At the r²SCAN level, LiCu2O2 [Cmcm, #63] shows a ρ_calc of 5.70 g cm⁻³, an energy relative to competing phases of 8 meV/atom, an E_coh per atom of 4.11 eV atom⁻¹ and an electronic DOS g(EF) of 0.11 per eV per atom.
According to r²SCAN, LiMnF3 [R3, #146] (remark: the magnetic order is undecided) has a net magnetization of 0.8 Bohr magnetons per atom.